Simulation summary

We ran rev-vdW-DF2 on the reaction Pt(MeCp)(CH3)3* → Pt(cyclo[C(CH2)CHCHCHCH])(CH3)3* + H* on Pt(111) (remark: this method missed its lab check) and found that its E_TS − E_IS, with the adsorbed reactant as initial state is 0.82 eV and its transition-state energy relative to the gas-phase reactant is -0.64 eV.
We ran PBE0-D3(BJ)/SMD//B3LYP-D4 on the aqueous cleavage of the Si-O bond of SiH2(GeH3)-OH (a cluster model of SiGe) by acid hydrolysis with H3O⁺ (3 further explicit waters, etchant at 1 mol/L, associative path) (remark: this method missed its lab check; the change with temperature is unreliable; probably too high, as the hydronium must stay beside the bond) and found that its log10 k (Eyring, per bond, k in s⁻¹, 80 °C, 1 M etchant) is 4.3 and its log10 k (Eyring, per bond, k in s⁻¹, 160 °C, 1 M etchant) is 4.4.
We ran DD-PBE0 on r²SCAN geometries on Ru interstitial in a-GeO2 (charge state +3, E_F at midgap, averaged over the lowest-energy site of each cell) (remark: not checked against measurements; a learned potential made the glass) and found that its insertion energy relative to an isolated Ru atom is -2.70 eV.
We ran RPBE on rescaled r²SCAN geometries on a freestanding 0.64 nm (110) film of Hf1 N1 (Fm-3m) (4-layer slab) (remark: functionals differ widely on its moments; another spin state competes) and found that its largest atomic moment, m_max is 0.34 μB, its minimum atomic magnetic moment m_min (negative when opposite to the largest moment) is -0.01 μB and its Σμ_i over all atoms in the 8-atom cell is 0.70 μB.
We ran r²SCAN ΔSCF on an O atom (neighbours Ga at 1.84 Å (which has 4 O), Zn at 2.03 Å (4 O), In at 2.17 Å (6 O), In at 2.20 Å (6 O)) in amorphous In-Ga-Zn-O (In:Ga:Zn = 2:1:3) (defect-free, melt-quenched sample 3) (remark: not checked against measurements; a learned potential made the glass) and found that its O 1s core-level binding energy shift relative to the O average in the defect-free film is 0.08 eV.
We ran binary-encounter-Bethe (BEB) theory on G0W0 levels//ωB97X-D3(BJ) on gaseous ZnBr2 (name: zinc dibromide) (remark: not checked against measurements) and found that its total electron-impact ionization cross section at 100 eV is 10.6 Å², its total electron-impact ionization cross section at 200 eV is 8.39 Å², its total electron-impact ionization cross section at 500 eV is 5.09 Å² and its total electron-impact ionization cross section at 1000 eV is 3.18 Å².
When Sc on Sb's site in orthorhombic Sb2Se3 (Pnma) (on the 4c site with 5 Se neighbours at a mean 2.84 Å) is calculated with DD-RSH-CAM (remark: less sure for a partly filled d or f shell; a charge may not be stable), the transition level (+2/0) above E_v is 0.23 eV and the transition level (+2/0) below E_c is 1.14 eV.
We ran optB86b-vdW on r²SCAN geometries on Ni-site Ir in Al3 Ni2 (P-3m1) (element-rich limits at μ_i = μ_i(pure element) or where a vacancy formation energy reaches zero, other compounds neglected) (remark: not checked against measurements) and found that its defect formation energy of dissolved Ir, Ni-rich chemical potentials, bulk Ir reference is -0.36 eV and its defect formation energy of dissolved Ir, Al-rich chemical potentials, bulk Ir reference is -1.91 eV.
We ran r²SCAN-D4//ωB97X-D3(BJ) on the gas-phase abstraction MoO2F2 + SiCl3 → MoO2F + SiCl3F (remark: the same calculation in ωB97M-V missed its lab check on activation energies) and found that its activation enthalpy at 298 K relative to the separated reactants on the doublet surface is 2.2 kJ mol⁻¹.
We ran r²SCAN+rVV10 on the ligand transfer F* + BCl3 → Cl* + BFCl2, which hands Cl to a top Sc atom (originally bonded to 5 F; already with 2 Cl in place of as many F) on fivefold-coordinated site on ScF3(100) (lateral cell area of 1.62 nm²) and found that its zero-point vibrational energy correction to the adsorption energy before reaction is 0.04 eV.
When gaseous MoCl(NCMe)2 (name: bis(acetonitrile)chloromolybdenum) is calculated with r²SCAN-D4//ωB97X-D3(BJ) (remark: not checked against measurements; the ion may have a lower form), the electron affinity E(optimized neutral) − E(optimized anion) is 1.34 eV.
We ran LAK with a full core hole on r²SCAN geometries on an O atom (neighbours Ga at 1.84 Å (which has 4 O), Zn at 2.02 Å (4 O), In at 2.04 Å (5 O)) in amorphous In-Ga-Zn oxide (In:Ga:Zn = 2:3:1) (defect-free, quenched sample 1, 1 eV broadening, energy scale calibrated to ZnO's measured peak) (remark: not checked against measurements; a learned potential made the glass) and found that its O K-edge absorption cross section at the 1st of 3 peaks is 0.98 Mb, its absolute height of the 2nd of 3 peaks in the oxygen K-edge absorption spectrum is 0.58 Mb and its O K-edge XANES peak cross-section (peak 3 of 3) is 0.54 Mb.
When the band of the Mo-O stretch of O bonded to Mo (one mode per cell) at the reacting site after the step MoO2Cl2 → MoO2Cl* + Cl* on bare (110) surface of rutile TiO2 (lateral cell size 1.1 nm²) is calculated with DFT-PBEsol (remark: not checked against measurements; the product may have lower forms; rough, from few k-points), the in-plane IR intensity per cell (x + y) is 14 km/mol.
When Zr on Si's site next to a vacancy of Si in alpha-quartz SiO2 (P3221) (in its lowest form at each charge) is calculated with DFT (r2SCAN) (remark: depends on the cell's size; not checked against measurements), the relaxation volume (charge state -1, electron reservoir at the VBM) is 10.4 Å3 and the Ω_rel for q = -1 with E_F at the conduction-band minimum is -4.5 Å3.
When Hf diffusion by exchange with a vacancy in Al3 Ru2 (I4/mmm) (substituting for Al, as a complex with a vacant Al site) is calculated with DFT (r2SCAN) (remark: not checked against measurements; a lower, disordered structure isn't counted; an upper bound; activation energies built on it missed their lab check), the E_m in the (001) plane is 1.51 eV, the upper bound on the migration barrier for three-dimensional diffusion is 3.95 eV and the peak energy of the highest impurity–vacancy exchange step, measured from the most strongly bound impurity–vacancy pair is 1.05 eV.
When Ta on Hf's site next to interstitial H in HfZrO4 (Pc) (net spin 0 μB at charge +2 and 1 μB at charge +1) is calculated with HISS (remark: one charge is never the lowest (negative U); the pair isn't bound at some charges; from an extrapolated curve; such barriers missed their lab check, and real ones can be far lower), the classical barrier for electron capture at charge state +2 (configuration-coordinate diagram) is 0.08 eV.